First-principles data

Li5Ag3Sn4O12 (C2/m) | r2SCAN+rVV10 | energy of formation: -1.73 eV/atom
α-Hg₃S₂Cl₂ (No. 199) | r2SCAN+rVV10 | energy of formation: -0.56 eV/atom
cubic Nb₃Pd (No. 223) | r2SCAN | net moment: 0.00 μB/atom
rhombohedral Na₆SrTh₆F₃₀(0001) slab (No. 148) | r2SCAN+rVV10 | surface energy: 0.72 J/m2